Within rev-vdW-DF2, CH3I* on γ-TiAl(110) with Al termination is found to have a zero-point energy change on adsorption (ΔZPE) of 0.02 eV, a net Bader charge of the adsorbate of -0.02 e, an adsorbate-induced work function change, one adsorbate per 1.37 nm² of -0.39 eV and a largest harmonic frequency of the adsorbed species of 3105 1/cm.
the gas-phase dissociative electron attachment e⁻ + AlMe2(NMe2) → AlMe(NMe2) + CH3⁻ was studied in r2SCAN-D4//ωB97X-D3(BJ) (remark: not checked against measurements), where its Eth (thermochemical, 0 K) equals 3.41 eV.
the reaction Ir(MeCp)(chd)* → Ir(cyclo[CH2CHCHCHCHCH])(MeCp)* + H* on Ir(111) precovered with 5.6 NH per nm² (1.61 nm² cell, chd: 1,3-cyclohexadiene) was studied in harmonic transition-state theory on optB88-vdW//rev-vdW-DF2 (remark: the same calculation in rev-vdW-DF2 missed its lab check on clean surfaces' barriers; the layer has a lower arrangement that the search missed; the search may have missed a lower arrangement of the layer; may be too fast, as any rise to the separated fragments isn't counted), where its log10 of the forward rate constant in s⁻¹ at 200 °C equals -0.7, its log10 of the forward rate constant in s⁻¹ at 300 °C equals 1.6, its log10 of the forward rate constant in s⁻¹ at 400 °C equals 3.3 and its base-10 logarithm of the reaction probability per incident gas molecule at 300 °C, if not blocked by the layer equals -6.2.
A C atom (bonded to O and Ru, and to 3 W of the surface; one of 3 alike) of intact adsorbed tricarbonyl(2,3-dimethylbutadiene)ruthenium on bare W(110) (coverage 0.88 per nm²) was studied in r2SCAN ΔSCF on r2SCAN+rVV10 geometries (remark: its lab check passed, but had no case like this; at best metastable, as a reacted form is lower), where its EB(C 1s) (EF = 0, calibrated to one experimental line) equals 284.73 eV.
Within r²SCAN, an O atom (neighbours Ga at 1.77 Å (which has 4 O), Ga at 1.80 Å (4 O); 2.2 Å from the defect) at an O vacancy (charge +2; the missing O was bonded to 1 In and 2 Ga; nearest metals Ga at 2.0 Å, In at 2.4 Å, Ga at 2.5 Å, Ga at 3.4 Å and Ga at 3.7 Å) in amorphous ternary oxide containing indium and gallium in a mole ratio of 1 to 5 (remark: such values missed their lab check; a learned potential made the glass; the structure isn't a minimum in HSE06; includes a lasting rearrangement of the glass) is found to have a C_Q(¹⁷O) of -7.01 MHz and an electric field gradient asymmetry parameter of 0.69.
Within r²SCAN, a Zn atom (neighbours O at 1.88, 1.89, 2.01 and 2.36 Å; nearest metal In at 3.13 Å) in melt-quenched amorphous InGaZnO4 (quench rate 3 K/ps) (defect-free, melt-quenched sample 3) (remark: not checked against measurements; a learned potential made the glass) is found to have a ΔEB(Zn 1s, initial state) with respect to the pristine-film Zn average of 0.24 eV.
the RhFCl⁺ + F + 2e⁻ channel in electron ionization of gaseous RhF2Cl was studied in PBE0-D3(BJ)//ωB97X-D3(BJ) (remark: not checked against measurements; a ground state's spin is unsure), where its Eth (thermochemical, 0 K) equals 13.31 eV.
Within r²SCAN, GaAs (F-43m) with Se replacing 3.12% of the As atoms (6.9×10²⁰ cm⁻³) (periodically doped with neutral impurities, r2SCAN cell parameters from before doping, excluding SOC) (remark: not checked against measurements) is found to have a VBM shift upon doping, with host-core alignment of -0.073 eV, a band-unfolding weight of the VBM state of 99 %, a selenium character of the valence band edge of 1.7 %, a change in CBM energy due to doping, with the host atom cores as reference of -0.104 eV, a retained spectral weight at the conduction band minimum (CBM) of 93 % and a Se share of the CB edge of 2.4 %.
wurtzite Al0.67Sc0.33N with La on 8.33% of the cation sites ((0001) film at -1% biaxial strain, one quasi-random Al28Sc16La4N48 cell) was studied in GGA-PBEsol (remark: not checked against measurements), where its open-circuit longitudinal sound velocity along the c axis equals 8.00 km s⁻¹.
Within r²SCAN, an In atom (bonded to 6 O; 3.97 Å from the defect) at interstitial H (charge +1; as a hydroxyl; nearest metals In at 2.5 Å, Zn at 2.6 Å, In at 2.8 Å, In at 2.8 Å and Zn at 2.8 Å) in amorphous InGaZnO_x (In/Ga/Zn molar ratio 3/1/1) (remark: such values missed their lab check, which had only other elements; a learned potential made the glass; includes a lasting rearrangement of the glass) is found to have a ¹¹⁵In nuclear quadrupole coupling constant (C_Q) of -174 MHz and an electric field gradient asymmetry parameter of 0.80.
the electron-induced dipolar dissociation of gaseous TaCl3(NH2) into Cl⁻ and TaCl2(NH2)⁺ was studied in CCSD(T)//ωB97X-D3(BJ) (remark: not checked against measurements), where its Eth (thermochemical, 0 K) equals 7.79 eV.
Within rev-vdW-DF2, the reaction Zn(C2H5)(acac)* → Zn(acac)* + C2H5* on Ru(0001) (acac: acetylacetonate) (remark: this method puts whole depositions too far uphill) is found to have a ΔE_rxn (species adsorbed separately) of -0.30 eV.
An O atom (bonded to 1 In and 2 Ga; 3.98 Å from the defect) at interstitial H (charge -1; as a hydroxyl; nearest metals Ga at 2.4 Å, Ga at 2.5 Å, Ga at 2.5 Å, Ga at 2.8 Å and In at 2.9 Å) in amorphous ternary oxide containing indium and gallium in a mole ratio of 1 to 1 was studied in HSE06 on r2SCAN geometries (remark: such values missed their lab check; a learned potential made the glass; it may ionize in a larger cell; metals trap two of the electrons, and in HSE06 such forms are almost never as stable as charge +1; includes a lasting rearrangement of the glass), where its C_Q(¹⁷O) equals 3.10 MHz.
Within binary-encounter-Bethe (BEB) theory on Hartree-Fock orbitals with an ωB97M-V threshold, gaseous In(NMe2) (name: (dimethylamido)indium) (remark: not checked against measurements) is found to have a total electron ionization cross section at 50 eV of 12.3 Å², a total electron ionization cross section at 70 eV of 12.9 Å², a total electron ionization cross section at 100 eV of 12.4 Å², a total electron ionization cross section at 200 eV of 9.93 Å², a total electron ionization cross section at 500 eV of 5.94 Å² and a total electron ionization cross section at 1000 eV of 3.64 Å².
GeF2(OH)⁻ formation by electron attachment to gas-phase GeF3(OH) with loss of a neutral fluorine atom was studied in ωB97M-V//ωB97X-D3(BJ) (remark: not checked against measurements), where its Eth (thermochemical, 0 K) equals 1.90 eV.
Within transition-state theory on r2SCAN+rVV10, the reaction SiMe3(NMe2) → SiMe3* + NMe2* (SiMe3(NMe2) = (dimethylamino)trimethylsilane) on a-WO3 with 4.1 OH/nm² (W native oxide model) (1.46 nm² slab cell, gas phase at 10 Pa) (remark: this method missed its lab check on sticking probabilities; one patch of a glass that a learned potential made; the product can fall back, so it assumes a further step that takes 1 s; with estimated vibrations) is found to have a log10 of the net turnover frequency in s⁻¹ at 150 °C, neglecting competing reactions of -3.9, a log10 of the net turnover frequency in s⁻¹ at 250 °C, neglecting competing reactions of -4.1, a log10 of the net turnover frequency in s⁻¹ at 350 °C, neglecting competing reactions of -5.6 and a log10 of the net turnover frequency in s⁻¹ at 450 °C, neglecting competing reactions of -6.8.
CaPdIn [Pnma] (r2SCAN structure, axes b < a < c) was studied in r²SCAN, where its areal ballistic conductance for transport normal to the (001) plane equals 0.344 ×10¹⁵ S/m², its areal ballistic conductance for transport normal to the (100) plane equals 0.386 ×10¹⁵ S/m², its areal ballistic conductance for transport normal to the (010) plane equals 0.542 ×10¹⁵ S/m², its areal ballistic conductance for transport normal to the (110) plane equals 0.534 ×10¹⁵ S/m², its areal ballistic conductance for transport normal to the (101) plane equals 0.379 ×10¹⁵ S/m² and its areal ballistic conductance for transport normal to the (011) plane equals 0.517 ×10¹⁵ S/m².
Trimethoxy(propyl)silane adsorbed on amorphous MoO3 with 4.1 OH/nm² (model of the native oxide on Mo) (surface cell area 1.46 nm²) was studied in HSE06-D3(BJ)//r2SCAN+rVV10 (remark: not checked against measurements; one patch of a glass that a learned potential made), where its molecular E_ads, negative for exothermic adsorption equals -1.09 eV.
Within transition-state theory on rev-vdW-DF2//r2SCAN+rVV10, dicarbonyl(methylcyclopentadienyl)(nitrosyl)molybdenum adsorbed on a full inhibitor layer of bis(dimethylamino)dimethylsilane (bound by SiMe2(NMe2)2 → SiC6H17N2* + ½ H2; 2.0 per nm²), less one molecule per cell, on bare molybdenum(110) (1.54 nm² slab cell, gas phase at 10 Pa) (remark: not checked against measurements; the adsorbed molecule has taken so much charge that it has all but reacted; with estimated vibrations) is found to have a log10 of the fractional coverage of physisorbed or chemisorbed intact molecules in equilibrium with the gas at 250 °C, not counting reactions of 0.0.
Within HSE, m-phase ZrO2 (P21/c), uncompensated V_O site fraction 1.56% (relaxed lattice, Zr32O63 simulation cell) (remark: not checked against measurements) is found to have a computed energy gap (counting any defect levels) of 2.2 eV.
Within r2SCAN ΔSCF on r2SCAN+rVV10 geometries, a surface Si atom (bonded to 4 Ni and Si, and to Pt of the adsorbate; 0.2 Å above the adsorbate-free surface's top heavy atom) beside intact adsorbed Pt(MeCp)Me3 on bare NiSi(010), in the setting Pnma, whose b is the shortest axis (coverage 0.89 per nm²) (remark: its lab check passed, but had no case like this; the thin slab distorts; the surface is metastable, as it has a lower form; partly dissociated, with a bond stretched by over 18%; at best metastable, as a reacted form is lower) is found to have an EB(Si 2p3/2) (EF = 0, calibrated to one experimental line) of 98.82 eV, a silicon 2p3/2 core-electron binding energy shift (ΔCEBE) from the same level in the substrate of -0.75 eV, a Si 2p3/2 BE shift from the substrate line (initial-state part only) of -0.66 eV and a final-state contribution to the Si 2p3/2 core-level shift relative to the substrate peak of -0.09 eV.
In-site Ru (Ru_In) in zinc-blende indium(III) phosphide (+1 charge state, 1 × 10²⁰ defects per cm³, excluding phonon scattering by free carriers) was studied in r2SCAN + T-matrix and Boltzmann transport (remark: this method missed its lab check on dopants that give free carriers), where its average phonon-defect relaxation rate 1/τ at 0.5 THz, mass mismatch only equals 0.00075 ns⁻¹, its average phonon-defect relaxation rate 1/τ at 1 THz, mass mismatch only equals 0.017 ns⁻¹, its average phonon-defect relaxation rate 1/τ at 1.5 THz, mass mismatch only equals 0.18 ns⁻¹, its average phonon-defect relaxation rate 1/τ at 2 THz, mass mismatch only equals 1.5 ns⁻¹ and its average phonon-defect relaxation rate 1/τ at 3 THz, mass mismatch only equals 2.7 ns⁻¹.
Within r²SCAN, a pair made of C-site Cl and a C monovacancy (Cl_C–V_C) in 4H-silicon carbide (at two h-type C lattice sites, spin moment 1 μB in the 0 charge state and 0 μB in the -1 charge state) (remark: such barriers missed their lab check, and real ones can be far lower) is found to have a classical electron-capture energy barrier from the crossing of the configuration-coordinate curves, initial charge 0 of 0.03 eV, an electron capture barrier from Marcus theory (initial charge state 0) of 0.04 eV and a non-radiative hole-capture barrier by Marcus theory, starting from charge state -1 of 2.19 eV.
Within HSE, Cr-doped 2H-WSe2 monolayer (free-standing) with Cr replacing W and a neighbouring adsorbed H atom (remark: the same atoms are lower as another defect; such sites, shapes and spins missed their lab check) is found to have a nearest-neighbor H–Se distance in charge state -1 of 1.49 Å, a vertical height of H above the outermost atomic layer of the monolayer, charge state -1 of 1.13 Å, a QB(H) at q = -1 of -0.10 e, a M_tot (spin only, q = -2) of 3 μB, a nearest-neighbor Cr–Se distance in charge state -2 of 2.41 Å and a QB(Cr) at q = -2 of 1.10 e.
Ag-for-Mo substitution in a freestanding 2H-phase MoS2 monolayer was studied in r2SCAN+rVV10 (remark: such values missed their lab check), where its charge-state transition level (0/+) referenced to the VBM equals 0.28 eV, its charge-state transition level (0/+) under the CBM equals 1.48 eV, its (+1/0) transition level referenced to vacuum equals -5.88 eV, its charge-state transition level (-/0) referenced to the VBM equals 1.25 eV, its charge-state transition level (-/0) under the CBM equals 0.51 eV and its (0/-1) transition level referenced to vacuum equals -4.91 eV.
the reaction CCHCHCHCC* → CCHCHCHC* + C* on Rh(111) was studied in r2SCAN+rVV10//rev-vdW-DF2 (remark: the same calculation in rev-vdW-DF2 missed its lab check; the slab's lower magnetic state isn't used), where its activation energy from the adsorbed reactant equals 0.80 eV.
the aqueous cleavage of the Si-N bond of Si(NH2)3-N(SiH3)2 (a cluster model of silicon nitride) by water (helped by NH4⁺) (associative pathway, 3 additional explicit waters, etchant concentration 1 mol/L) was studied in ωB97M-V/SMD//B3LYP-D4 (remark: this method missed its lab check; the change with temperature is unreliable; probably overstates the barrier, as another protonated group would leave first; another path, with a much lower barrier, may be taken instead; ωB97M-V's Si-N barriers are far below those from measured etch rates), where its effective activation Gibbs energy at 80 °C (maximum rise above the lowest preceding minimum, reactants included) equals 82.9 kJ mol⁻¹ and its log10 of the Eyring rate constant per bond (s⁻¹) at 80 °C and 1 M etchant equals 0.6.
Within DFT-LDA, P42/nmc tetragonal ZrO2, Al on 6.25% of cation sites, compensating O vacancies on 1.56% of O sites (polar-phase (111) in-plane lattice, ε∥ = 0%, this phase in its lowest-energy epitaxial orientation, single quasirandom Zr30Al2O63 supercell) (remark: not checked against measurements) is found to have a direction-averaged optical permittivity of 5.44.
Within detailed balance with unit sticking on RPBE//rev-vdW-DF2, adsorbed CH2CNH on the Ni-terminated (100) surface of δ-Ni2Si (axis convention b < a < c) (remark: the same calculation in rev-vdW-DF2 missed its lab check on binding energies) is found to have a log₁₀ of the desorption rate coefficient in s⁻¹ at 200 °C of 5.8, a log₁₀ of the desorption rate coefficient in s⁻¹ at 300 °C of 7.9 and a log₁₀ of the desorption rate coefficient in s⁻¹ at 400 °C of 9.3.
Vacancy-assisted Mn migration in dimolybdenum nitride (Mo2N) [I4_1/amd] (replacing molybdenum, with a molybdenum-site vacancy as its partner) was studied in r²SCAN (remark: not checked against measurements; the host's order may not be its lowest; the perfect host can distort, which makes this less sure; a lower path may be missing; activation energies built on it missed their lab check), where its migration energy along [100] equals 2.65 eV, its upper bound on the barrier to 3D long-range migration, Em equals 2.66 eV and its E_saddle,max (solute hops) − E_min (solute–vacancy pair) equals 0.57 eV.
A surface O atom (bonded to H and Hf, and to Al of the adsorbate; accepting an H bond from O; level with the adsorbate-free surface's top heavy atom) beside intact adsorbed AlMe2(OiPr) on hydroxylated monoclinic HfO2(-111), with 2.3 terminal OH and 2.3 bridging OH per nm² (coverage 0.76 per nm²) was studied in PBEsol ΔSCF on r2SCAN+rVV10 geometries (remark: its lab check passed, but had no case like this), where its O 1s BE (vs. E_vac of the adsorbate-free surface, one-point calibration to experiment) equals 537.36 eV and its oxygen 1s core-electron binding energy shift (ΔCEBE) from the same level in the substrate equals 2.02 eV.
Within ωB97X-D3(BJ), the product adduct in the gas-phase ligand-exchange reaction of IrF6 with AlH3 to give IrHF5 and AlH2F (quartet PES) (remark: a structure keeps a stray imaginary mode) is found to have a separation of the aluminum and fluorine atoms between which the reaction forms a bond of 1.65 Å and a bond order (Mayer) of the Al–F bond formed on going from reactants to products of 1.12.